r²SCAN predicts that Zr2IrPd [P21/m, No. 11] has a Zr-4d N(EF) per eV per Zr atom of 0.95, an Ir-5d N(EF) per eV per Ir atom of 0.24 and a Pd-4d N(EF) per eV per Pd atom of 0.14. r²SCAN gives SrMg7Al5 [Imm2, No. 44] a Sr-4d N(EF) per eV per Sr atom of 0.50 and an Al-3p N(EF) per eV per Al atom of 0.37. r²SCAN gives Zr6Pt2C [P21/c, No. 14] a Zr-4d N(EF) per eV per Zr atom of 0.69, a Pt-5d N(EF) per eV per Pt atom of 0.16 and a C-2p N(EF) per eV per C atom of 0.085. r²SCAN predicts that Zr2Rh2Ag [P4/mbm] has a Zr-4d N(EF) per eV per Zr atom of 0.90, a Rh-4d N(EF) per eV per Rh atom of 0.30 and an Ag-4d N(EF) per eV per Ag atom of 0.040. r²SCAN gives Y5MgIn6 [Immm, No. 71] an Y-4d N(EF) per eV per Y atom of 0.88, an In-5s N(EF) per eV per In atom of 0.036 and an In-5p N(EF) per eV per In atom of 0.26. r²SCAN predicts that MoCo2Rh [Amm2, No. 38] has a Mo-4d N(EF) per eV per Mo atom of 0.49, a Co-3d N(EF) per eV per Co atom of 0.62 and a Rh-4d N(EF) per eV per Rh atom of 0.36. r²SCAN predicts that Pt15AlSn4 [P4/mmm, No. 123] has a Pt-5d N(EF) per eV per Pt atom of 0.40, an Al-3p N(EF) per eV per Al atom of 0.020, a Sn-5s N(EF) per eV per Sn atom of 0.00 and a Sn-5p N(EF) per eV per Sn atom of 0.043. r²SCAN+rVV10 predicts that AgGaSe2 [Pmn21, No. 31] has an Ag-4d N(EF) per eV per Ag atom of 0.020, a Ga-4s N(EF) per eV per Ga atom of 0.003, a Ga-4p N(EF) per eV per Ga atom of 0.003 and a Se-4p N(EF) per eV per Se atom of 0.033. r²SCAN gives Li2Tm3Ge3 [Cmcm, No. 63] a Tm-5d N(EF) per eV per Tm atom of 0.35, a Ge-4s N(EF) per eV per Ge atom of 0.010 and a Ge-4p N(EF) per eV per Ge atom of 0.18. r²SCAN predicts that Sc3FeAl3Si2 [P-62m, No. 189] has a Sc-3d N(EF) per eV per Sc atom of 0.27, a Fe-3d N(EF) per eV per Fe atom of 0.76, an Al-3p N(EF) per eV per Al atom of 0.067 and a Si-3p N(EF) per eV per Si atom of 0.071. r²SCAN gives Hf3PdPt2ZnIn2 [Amm2, No. 38] a Hf-5d N(EF) per eV per Hf atom of 0.35, a Pd-4d N(EF) per eV per Pd atom of 0.081, a Pt-5d N(EF) per eV per Pt atom of 0.11, a Zn-3d N(EF) per eV per Zn atom of 0.004, an In-5s N(EF) per eV per In atom of 0.014 and an In-5p N(EF) per eV per In atom of 0.15. r²SCAN+rVV10 gives BaZnInBi2 [C2/m, No. 12] a Ba-5d N(EF) per eV per Ba atom of 0.18, a Zn-3d N(EF) per eV per Zn atom of 0.005, an In-5s N(EF) per eV per In atom of 0.14, an In-5p N(EF) per eV per In atom of 0.21, a Bi-6s N(EF) per eV per Bi atom of 0.028 and a Bi-6p N(EF) per eV per Bi atom of 0.22. r²SCAN gives Pd4Te [P-421c, No. 114] a Pd-4d N(EF) per eV per Pd atom of 0.33, a Te-5s N(EF) per eV per Te atom of 0.033 and a Te-5p N(EF) per eV per Te atom of 0.36. r²SCAN gives Sc2Cu2Ga [Immm, No. 71] a Sc-3d N(EF) per eV per Sc atom of 1.09, a Cu-3d N(EF) per eV per Cu atom of 0.094, a Ga-4s N(EF) per eV per Ga atom of 0.029 and a Ga-4p N(EF) per eV per Ga atom of 0.37. r²SCAN gives La2Mn2Si2N [C2/m] a La-5d N(EF) per eV per La atom of 0.39, a La-4f N(EF) per eV per La atom of 0.038, a Mn-3d N(EF) per eV per Mn atom of 0.32, a Si-3p N(EF) per eV per Si atom of 0.12 and a N-2p N(EF) per eV per N atom of 0.046. r²SCAN predicts that YbTcRhSi2 [I-4m2] has an Yb-5d N(EF) per eV per Yb atom of 0.31, an Yb-4f N(EF) per eV per Yb atom of 3.37, a Tc-4d N(EF) per eV per Tc atom of 0.68, a Rh-4d N(EF) per eV per Rh atom of 0.26 and a Si-3p N(EF) per eV per Si atom of 0.16. r²SCAN predicts that MnFeRuGe [F-43m, No. 216] has a Mn-3d N(EF) per eV per Mn atom of 0.39, a Fe-3d N(EF) per eV per Fe atom of 0.95, a Ru-4d N(EF) per eV per Ru atom of 0.66, a Ge-4s N(EF) per eV per Ge atom of 0.021 and a Ge-4p N(EF) per eV per Ge atom of 0.17. r²SCAN predicts that MgPd5Te [P4/mmm] has a Pd-4d N(EF) per eV per Pd atom of 0.24, a Te-5s N(EF) per eV per Te atom of 0.022 and a Te-5p N(EF) per eV per Te atom of 0.49. r²SCAN gives Ba5Ag2Au5 [C2/m] a Ba-5d N(EF) per eV per Ba atom of 0.67, an Ag-4d N(EF) per eV per Ag atom of 0.021 and an Au-5d N(EF) per eV per Au atom of 0.035. r²SCAN+rVV10 predicts that TaNb2Te2Se4 [P3m1, No. 156] has a Ta-5d N(EF) per eV per Ta atom of 0.82, a Nb-4d N(EF) per eV per Nb atom of 0.95, a Te-5s N(EF) per eV per Te atom of 0.007, a Te-5p N(EF) per eV per Te atom of 0.22 and a Se-4p N(EF) per eV per Se atom of 0.11. r²SCAN predicts that MgInGa4 [Immm] has an In-5s N(EF) per eV per In atom of 0.15, an In-5p N(EF) per eV per In atom of 0.22, a Ga-4s N(EF) per eV per Ga atom of 0.080 and a Ga-4p N(EF) per eV per Ga atom of 0.29. r²SCAN predicts that Pd8AgAs2 [C2/m, No. 12] has a Pd-4d N(EF) per eV per Pd atom of 0.31, an Ag-4d N(EF) per eV per Ag atom of 0.090, an As-4s N(EF) per eV per As atom of 0.076 and an As-4p N(EF) per eV per As atom of 0.47. r²SCAN gives ScMnC2 [P63/mmc, No. 194] a Sc-3d N(EF) per eV per Sc atom of 0.42, a Mn-3d N(EF) per eV per Mn atom of 0.50 and a C-2p N(EF) per eV per C atom of 0.073. r²SCAN gives La6Sn2C [Fm-3m, No. 225] a La-5d N(EF) per eV per La atom of 0.79, a La-4f N(EF) per eV per La atom of 0.11, a Sn-5s N(EF) per eV per Sn atom of 0.009, a Sn-5p N(EF) per eV per Sn atom of 0.26 and a C-2p N(EF) per eV per C atom of 0.081. r²SCAN predicts that SrCu2As2 [I4/mmm, No. 139] has a Sr-4d N(EF) per eV per Sr atom of 0.20, a Cu-3d N(EF) per eV per Cu atom of 0.14, an As-4s N(EF) per eV per As atom of 0.039 and an As-4p N(EF) per eV per As atom of 0.48. r²SCAN predicts that Sr2PtAg3Sn4 [P-4m2] has a Sr-4d N(EF) per eV per Sr atom of 0.44, a Pt-5d N(EF) per eV per Pt atom of 0.40, an Ag-4d N(EF) per eV per Ag atom of 0.071, a Sn-5s N(EF) per eV per Sn atom of 0.068 and a Sn-5p N(EF) per eV per Sn atom of 0.54. r²SCAN predicts that ScAu2 [I4/mmm, No. 139] has a Sc-3d N(EF) per eV per Sc atom of 0.48 and an Au-5d N(EF) per eV per Au atom of 0.028. r²SCAN predicts that SrMgAl [Imma, No. 74] has a Sr-4d N(EF) per eV per Sr atom of 0.74 and an Al-3p N(EF) per eV per Al atom of 0.57. r²SCAN predicts that BaPdIn2Si [I4mm, No. 107] has a Ba-5d N(EF) per eV per Ba atom of 0.41, a Pd-4d N(EF) per eV per Pd atom of 0.21, an In-5s N(EF) per eV per In atom of 0.11, an In-5p N(EF) per eV per In atom of 0.34 and a Si-3p N(EF) per eV per Si atom of 0.44. r²SCAN gives Ti2Ta2Rh [I4/mmm] a Ti-3d N(EF) per eV per Ti atom of 0.91, a Ta-5d N(EF) per eV per Ta atom of 0.97 and a Rh-4d N(EF) per eV per Rh atom of 0.40. r²SCAN predicts that NdMgGa [P-62m, No. 189] has a Nd-5d N(EF) per eV per Nd atom of 0.21, a Ga-4s N(EF) per eV per Ga atom of 0.002 and a Ga-4p N(EF) per eV per Ga atom of 0.087. r²SCAN gives SrAu4Ge2 [C2/m, No. 12] a Sr-4d N(EF) per eV per Sr atom of 0.21, an Au-5d N(EF) per eV per Au atom of 0.050, a Ge-4s N(EF) per eV per Ge atom of 0.043 and a Ge-4p N(EF) per eV per Ge atom of 0.26.